DFT results

PBEsol run on ordered HgS0.5Te0.5 (R3m, rhombohedral) (remark: without LO-TO splitting) finished: highest phonon wavenumber at q = 0 (without LO–TO splitting) = 239 cm^-1